DFT results

crystal, symmetry, theory, remark, formation energy [eV/atom]
Na2Li2SnO4, C2/m, PBEsol+D3(BJ), doubtful: it includes the strain energy of another functional's geometry, -1.87